{"compound": "WRbSbO6", "space_group": "Ima2, no. 46", "system": "temperature: 300", "method": "r2SCAN meta-GGA", "lattice thermal conductivity in its best direction at 300 K by the Boltzmann equation in r2SCAN [W/(m K)]": 2.38, "mean lattice thermal conductivity with one isotope of each element at 300 K by the Boltzmann equation in r2SCAN [W/(m K)]": 1.98, "share of the heat-carrying phonons' scattering that is by four-phonon collisions at 300 K by the Boltzmann equation in r2SCAN [%]": 17.0, "free path beyond which half of the heat is carried at 300 K by the Boltzmann equation in r2SCAN [nm]": 3.3, "lattice thermal conductivity along a at 300 K by the Boltzmann equation in r2SCAN [W/(m K)]": 2.38, "lattice thermal conductivity along b at 300 K by the Boltzmann equation in r2SCAN [W/(m K)]": 1.85}
{"compound": "AlGaHgSiAs4", "space_group": "Pc, no. 7", "method": "r2SCAN+rVV10", "lattice thermal conductivity in its best direction at 300 K by the Boltzmann equation in r2SCAN [W/(m K)]": 6.40, "share of the lattice thermal conductivity in r2SCAN with dispersion forces at 300 K that is left in grains of 50 nm [%]": 34}
{"compound": "magnesiochromite (Cr2MgO4)", "system": "temperature: 300", "method": "r2SCAN meta-GGA", "remark": "without scattering by spins", "lattice thermal conductivity in its best direction at 300 K by the Boltzmann equation in r2SCAN [W/(m K)]": 54.87, "mean lattice thermal conductivity with one isotope of each element at 300 K by the Boltzmann equation in r2SCAN [W/(m K)]": 55.85, "lattice thermal conductivity along a at 300 K by the Boltzmann equation in r2SCAN [W/(m K)]": 54.87, "lattice thermal conductivity along b at 300 K by the Boltzmann equation in r2SCAN [W/(m K)]": 54.87, "lattice thermal conductivity along c at 300 K by the Boltzmann equation in r2SCAN [W/(m K)]": 54.87}
{"compound": "Ti3Al4O12", "space_group": "C2/m, no. 12", "system": "temperature: 300", "method": "r2SCAN meta-GGA", "lattice thermal conductivity in its best direction at 300 K by the Boltzmann equation in r2SCAN [W/(m K)]": 14.42, "mean lattice thermal conductivity with one isotope of each element at 300 K by the Boltzmann equation in r2SCAN [W/(m K)]": 8.17, "share of the heat-carrying phonons' scattering that is by four-phonon collisions at 300 K by the Boltzmann equation in r2SCAN [%]": 11.6, "free path beyond which half of the heat is carried at 300 K by the Boltzmann equation in r2SCAN [nm]": 17.6, "lattice thermal conductivity along a at 300 K by the Boltzmann equation in r2SCAN [W/(m K)]": 5.81, "lattice thermal conductivity along b at 300 K by the Boltzmann equation in r2SCAN [W/(m K)]": 14.42}